Simulation summary

crystal	symmetry	case	theory	remark	result	lab value
Al2B2NAs3	Amm2, No. 38	same cell size and shape as Ga2B2NAs3	PBEsol	-	DOS near E_F (about ±0.2 eV) 0.163 states/eV per atom	-
Cs2AuBi	Cmcm, No. 63	(100) plane strained biaxially by +3%, remaining dimensions unchanged	HSE06	doubtful	orientationally averaged effective hole mass (harmonic average) 1.330 m₀	-
KInSe2	I-42d, No. 122	-	r2SCAN	doubtful: the cell is unstable against strain in DFT	elastic stiffness c11 56.11 GPa; elastic stiffness c12 21.64 GPa; elastic stiffness c13 16.42 GPa; elastic stiffness c33 17.56 GPa; elastic stiffness c44 9.85 GPa	-
Au4CuIn5	P3m1, No. 156	-	OFR2	doubtful: it includes the strain energy of another functional's geometry	formation energy per atom -0.09 eV/atom	-
CSe2	Pbcn, No. 60	at a pressure of 6 GPa	r²SCAN+rVV10	-	average electron effective mass 0.57 m₀	-
LaTaSbO6	P312, No. 149	same cell size and shape as LaRuSbO6	CHGNet 0.3.0 (machine-learned potential)	-	elastic stiffness c44 37.31 GPa; isotropic Poisson ratio (VRH) 0.405; longitudinal wave velocity of the polycrystalline aggregate 4.775 km/s; v_t (polycrystal) 1.905 km/s; Debye temperature Θ_D from the average sound velocity 265.9 K	-
FeB	Pnma, No. 62	-	PBEsol	-	magnetic moment per atom 0.55 μB/atom	saturation moment per atom = 0.56 μB (FeB type, bulk magnetic measurements)
Y3CuSe6	P-1, No. 2	-	N12	-	Debye temperature Θ_D from the average sound velocity 218.8 K	-